Calculated properties

r²SCAN + spin-orbit coupling gives monoclinic Rb2Cu2CdCl6 [C2/m] a valence-band spin splitting Δ_v of 0.00 meV, a valence-band spin-splitting strength α_v of 0.00 eV Å, a SOC-induced conduction-band spin splitting of 0.00 meV and a conduction-band spin-splitting constant α of 0.00 eV Å. r²SCAN + spin-orbit coupling predicts that LaTiF7 [P21/c] has a valence-band spin splitting Δ_v of 0.00 meV, a valence-band spin-splitting strength α_v of 0.00 eV Å, a SOC-induced conduction-band spin splitting of 0.00 meV and a conduction-band spin-splitting constant α of 0.00 eV Å. r²SCAN + spin-orbit coupling predicts that CaTiO3 [R-3] has a valence-band spin splitting Δ_v of 0.00 meV, a valence-band spin-splitting strength α_v of 0.00 eV Å, a SOC-induced conduction-band spin splitting of 0.00 meV and a conduction-band spin-splitting constant α of 0.00 eV Å. r²SCAN + spin-orbit coupling predicts that rhombohedral Mg2InPaO6 [R3] has a valence-band spin splitting Δ_v of 44 meV, a valence-band spin-splitting strength α_v of 0.31 eV Å, a SOC-induced conduction-band spin splitting of 10 meV and a conduction-band spin-splitting constant α of 0.06 eV Å.